Computed values

Cl transfer from Al(CH<sub>3</sub>CH(CH<sub>2</sub>)CH<sub>3</sub>)3Cl* to the Al/Co-terminated CoAl(110) surface to give Al(CH<sub>3</sub>CH(CH<sub>2</sub>)CH<sub>3</sub>)3* and Cl* by rev-vdW-DF2 (remark: the program warned about an electronic state; the barrier may be too low, as DFT didn't follow the whole path) => transition-state Al–Cl bond length for the bond being broken 2.85 angstrom, modulus of the imaginary harmonic frequency of the transition structure on a rigid slab 34 cm^-1, net Bader charge of the adsorbate at the transition state -0.69 e, ZPE correction to the forward barrier 0.01 eV